1. Zr3Ir2PdAl3(10-10) (space group P-62m), 18.5 Å film: r2SCAN meta-GGA DOS within ~0.2 eV of E_F 0.556 states/eV per atom
2. Y2VO5 (space group C2/c): r2SCAN+rVV10 heat of formation -3.46 eV per atom
3. AgAlS2 (space group R-3m): HSE06 hybrid DFT (remark: doubtful: it includes the strain energy of another functional's geometry) heat of formation -0.85 eV per atom
4. Hf6TiN7 (space group I4/mmm): DFT-LDA (remark: doubtful: it includes the strain energy of another functional's geometry) heat of formation -2.18 eV per atom